Simulation summary

crystal; space group; case; theory; remark; result
RbLi2YCl6; R-3; at 4 GPa; GGA-PBEsol; -; static k value 6.6
MnRuZn4; P4/mmm; -; r²SCAN; doubtful: it relaxed to a cell whose proportions differ from the given one's by over 8%; "transverse wave speed c_T in a polycrystalline solid 2.314 km/s; elastic Debye temperature θ_D 320.5 K"
CdZn2S2Se; I-4m2; at 3 GPa; r²SCAN+D3(BJ); -; calculated E_g (direct) 1.951 eV
BaMnSO; P21/m; +2% equibiaxial strain in (010); r²SCAN+rVV10; -; volume 20.5 Å³/atom
Pd2AgZn; Fm-3m; under 4 GPa; DFT-LDA; -; "near-Fermi-level density of states (DOS, window half-width ≈ 0.2 eV) 0.193 states/eV per atom; mean carrier speed at the Fermi energy 9.309 10⁵ m/s"
HfNi6Sb; P4/mmm; -; DFT-LDA; -; volume 12.1 Å³/atom
NbPtS3Se; P3m1; -; rVV10; -; "near-Fermi-level density of states (DOS, window half-width ≈ 0.2 eV) 0.428 states/eV per atom; shear modulus (VRH average) 29.07 GPa; Hill-averaged Young's modulus 72.53 GPa; elastic constant C11 150.9 GPa; elastic constant C12 42.20 GPa; elastic constant C13 22.29 GPa"
CsYHgF6; P312; -; HSE12+SOC; -; calculated E_g (direct) 5.910 eV
tetradymite-type Hf2PTe2; -; -; BEEF-vdW; -; "near-Fermi-level density of states (DOS, window half-width ≈ 0.2 eV) 0.344 states/eV per atom; shear modulus (VRH average) 21.14 GPa; Hill-averaged Young's modulus 51.92 GPa; elastic constant C11 116.8 GPa; elastic constant C12 29.79 GPa; elastic constant C13 8.95 GPa"
Co3Si; Pm-3m; +1.5% equibiaxial strain in (111); LDA (VWN); -; magnetization M 0.38 μB/atom
CaMg2As2O8; P-3; -; optPBE-vdW; doubtful; hole effective mass (harmonic mean over directions) 8.635 m0
VTaCN; P-6m2; -; GGA-PBEsol; -; bulk modulus 276 GPa